When P on Si's site with added H near the interface of HfO2/SiO2 on Si0.75Ge0.25(001) strained to Si (3.1 Å into the Si0.75Ge0.25 from interface 1, the upper (001) face of Si0.75Ge0.25 against SiO2) is calculated with HSE06 (remark: one site in one model; one charge is only metastable; the passivant doesn't stay bonded at the defect; its depth differs with its charge; this method missed its lab check), the +1/0 CTL relative to the Si0.75Ge0.25 VBM is -0.44 eV.

When a Si vacancy near the SiO2/Si0.75Ge0.25(001) interface (Si0.75Ge0.25 strained to Si) (3.3 Å into the Si0.75Ge0.25 from interface 2, at a site bonded to 1 Ge + 3 Si) is calculated with r2SCAN (remark: one site in one model; one charge is only metastable; the defect moves or rebonds away from this site; a nearby site is lower; a lower state of another sort isn't counted; not converged with the cell's size; the same calculation in HSE06 missed its lab check), the +2/0 CTL relative to the Si0.75Ge0.25 VBM is -0.16 eV.

We ran HSE06 on a Ge vacancy near the interface of coherently strained Si0.75Ge0.25 on a Si(001) substrate (4.9 Å into the Si0.75Ge0.25 from interface 1, at a site bonded to 1 Ge + 3 Si) (remark: one site in one model; one charge is only metastable; this method missed its lab check) and found that its +2/+1 CTL relative to the Si0.75Ge0.25 VBM is -0.22 eV, its trap level (+2/+1) below EC of Si0.75Ge0.25 is 1.13 eV, its defect level (+2/+1) above EV of silicon is 0.04 eV, its EC − Et (+2/+1, Si) is 1.08 eV, its +1/0 CTL relative to the Si0.75Ge0.25 VBM is -0.16 eV and its trap level (+1/0) below EC of Si0.75Ge0.25 is 1.07 eV.